Simulation summary

SrAg2PbS4 in I-42m / PET-OMat-S (machine-learned potential) / volume per atom 24.4 Å³ per atom
In3GaAl2As6 in Pmm2 / mBEEF / conduction-band effective mass 0.06 m₀
MgWS4 in P2/c, -4.5% biaxial strain in the (100) plane / PBE0 / calculated smallest direct gap 1.387 eV
ThCr2Si2-type LaCo2P2, P = 4 GPa / DFT (PBEsol) / volume per atom 14.9 Å³ per atom
β-GaS in P6_3/mmc, [1-100], [0001] shear strain component = +2.4% / PET-MAD-S 1.6+D3(BJ) (machine-learned potential) / strain energy 0.310 meV atom⁻¹ / shear component of the stress tensor 0.193 GPa
MgAl2Te4 in I422 / WC / average DOS within approximately ±0.2 eV of the Fermi level 0.083 states/eV per atom
PbSe in I4/mmm / rVV10 / formation energy -0.58 eV/atom [expt.: PbSe (cubic, Fm-3m): formation enthalpy = -103 kJ/mol, or -0.5338 eV/atom]
Li2Be2PAs in P4mm / PET-OMat-S (machine-learned potential) / minimum optical phonon frequency ω_min at the Γ point (imaginary modes negative) 160.5 cm^-1 / lattice thermal conductivity (κ_xx + κ_yy + κ_zz)/3 at 300 K 6.393 W m-1 K-1 / lattice contribution to the thermal conductivity normal to the c axis at 300 K 7.633 W m-1 K-1 / phonon thermal conductivity along the c-axis at 300 K 3.913 W m-1 K-1 / directionally averaged lattice thermal conductivity at 300 K without isotope scattering 6.414 W m-1 K-1
H in P63/mmc, at 1 GPa / HSE06+BSE / electron–hole binding energy of the lowest direct excitonic state 2.404 eV / energy of the lowest optically active exciton 7.173 eV / n at 589 nm including e–h interaction 1.482 [expt.: H2 (solid, P63/mmc) at ambient pressure: refractive index = 1.13 (at 514 nm, 4.4 K, parahydrogen)]
Li2TlGaSe4 in I-4 / r2SCAN+D4 (remark: doubtful: it includes the strain energy of another functional's geometry) / formation energy -0.89 eV/atom
PtAg3 in C2/m / HISS / average DOS within approximately ±0.2 eV of the Fermi level 0.256 states/eV per atom / average v_F 11.22 10⁵ m/s
AgCdAlS3 in Cm / DFT (PBEsol) / conduction-band effective mass 0.17 m₀
BaZrWO6 in P312 / r2SCAN meta-GGA / theoretical density 5.896 g/cc / mean NN distance 2.032 angstrom / lattice parameter a 5.415 angstrom / cell length c 5.639 angstrom / mean distance between the zirconium site and the 6 closest atoms 2.089 angstrom
TiCoCu in Cmcm / r2SCAN meta-GGA (remark: without LO-TO splitting) / highest optical phonon frequency at Γ 310 cm^-1
Ca2ThS4 in Cmmm, [001] axis strained uniaxially by -3% / PBE0+SOC / calculated smallest direct gap 4.117 eV
In2GaBAs4 in Pmm2 / HSEsol / hole effective mass (harmonic mean over directions) 0.105 m₀